When Ac2SeS2 in P-3m1 is calculated with r2SCAN+rVV10, the m*_DOS (electrons) is 1.2 m₀, the effective DOS Nc (T = 300 K) is 3.3e+19 per cm³, the energy of the next conduction band above the lowest one is 1.02 eV, the hole effective mass mp* is 0.70 m₀, the density of states effective mass of holes is 0.68 m₀ and the effective DOS Nv (T = 300 K) is 1.4e+19 per cm³.
We ran r2SCAN+rVV10 on Pu1 S4 Sc1 Tl2 in P2/m, #10 and found that its m*_DOS (electrons) is 12 m₀, its effective DOS Nc (T = 300 K) is 1e+21 per cm³, its energy of the next same-spin conduction band above the lowest conduction band is 0.00 eV, its hole effective mass mp* is 21 m₀, its density of states effective mass of holes is 8.8 m₀ and its effective DOS Nv (T = 300 K) is 6.6e+20 per cm³.